DFT results

| formula | space group | functional | remark | enthalpy of formation [eV/atom] |
|---|---|---|---|---|
| Y3Se4 | R-3m | HSE | doubtful: it includes the strain energy of another functional's geometry | -2.0 |